formula; space group; case; measured; theory; remark; result
Li4Mg2AuGa; R3m; (11-20) surface, 4.6 Å film; -; WC; -; workfunction 2.82 eV
TaMoS4; P-6m2; As replacing S (next to 3 Ta), 2.78% As-doped; -; PBE+D3(BJ); -; "lattice parameter a 3.227 Å; c-axis length 12.02 Å; average distance from the dopant site to its 3 nearest neighbors 2.612 Å; volumetric strain based on volume per atom 0.215 %"
Hf2ZrTiO8; C222; -; -; r2SCAN+D3(BJ); -; ΔEf -3.64 eV/atom
Ga3AsSb2; P3m1; neutral Ga self-interstitial, 24-atom cell, chemical potentials of the pure elements; -; PET-OMat-S (machine-learned potential); -; defect formation energy 1.36 eV
TiTaO4; Cmmm; -; -; MS2; -; magnetization M 0.11 μ_B/atom
TiTaNbC3 (010) surface; Imm2; slab thickness = 6.7 Å; -; PBE; -; density of states within about 0.2 eV of the Fermi energy 0.268 states/eV per atom
rock-salt zirconium mononitride (001) surface; Fm-3m; slab thickness = 13.7 Å; ZrN (Fm-3m): work function 3.9 eV; r²SCAN; -; workfunction 2.11 eV
monoclinic sodium hydroxide; P21/m; -; -; PW91; -; "computed width of the largest electronic gap close to EF 2.866 eV; computed energy gap between occupied and unoccupied states 2.866 eV"
Cs4PCl; Pmc21; neutral Cl on the P site, cell size N_atoms = 24; -; PBE; doubtful: the moment doesn't fit the electron count, so bands are partly filled on this k-mesh; computed energy gap between occupied and unoccupied states 0.000 eV
TiIrO4; I-4m2; -; -; SevenNet-l3i5 (machine-learned potential); -; ΔEf -1.72 eV/atom
CuAlSe2; Amm2; sheet, 1 layer; -; rev-vdW-DF2; -; "average distance from each atom to its closest neighbor 2.501 Å; vertical height h between the lowest and highest atoms 3.182 Å; lattice parameter a 3.536 Å"
Ta3C2P; R32; -; -; PET-OMAD-S (machine-learned potential); -; mean atomic volume 12.8 Å3/atom
Ti2CuAl; P4/mmm; neutral Ti on the Al site, 32-atom cell, chemical potentials of the pure elements; -; MACE-MPA-0 (machine-learned potential); -; defect formation energy 1.27 eV
ordered Ge0.5Si0.5O2; P21; neutral Si vacancy, cell size N_atoms = 24; -; PBEsol; -; "total magnetization of the cell 4 Bohr magnetons; largest single-site spin moment (m_max) 0.596 Bohr magnetons"
Li2AgCl3; Immm; (010) surface, 10.5 Å film; -; PBEsol; -; "average distance from each atom to its closest neighbor 2.526 Å; z_max − z_min of the slab's atomic positions 8.053 Å; shortest nearest-neighbor distance 2.416 Å"
HfZr2S6; -; neutral Zr vacancy in a sheet, 27-atom cell; -; HSE06; doubtful; EA 4.78 eV
Ti3SnO8; P3m1; -; -; rigid-ion Morse (force field); -; mean atomic volume 24.6 Å3/atom
In2AlGaO6; R3; -; -; SevenNet-0 (machine-learned potential); -; ΔEf -1.96 eV/atom
TaSe4; P4/mcc; -; -; PET-MAD-S 1.6 (machine-learned potential); -; ΔEf -0.57 eV/atom
Zn5S2SeTe2; Imm2; (010) surface, 6.2 Å film; -; PBE; -; "average distance from each atom to its closest neighbor 2.438 Å; z_max − z_min of the slab's atomic positions 4.765 Å; shortest nearest-neighbor distance 2.313 Å"
HfVH4; R-3m; -; -; LDA; doubtful; magnetization M 0.06 μ_B/atom
FePt2Ni2; R-3m; (10-11) surface, 6.9 Å film; -; PBEsol; -; "average distance from each atom to its closest neighbor 2.450 Å; z_max − z_min of the slab's atomic positions 5.953 Å; shortest nearest-neighbor distance 2.364 Å"
PdAu; R-3m; -; -; PBEsol; doubtful; density of states within about 0.4 eV of the Fermi energy 0.655 states/eV per atom
MoW2O9; Cmmm; -; -; r²SCAN; doubtful; electron effective mass m* 0.26 m_e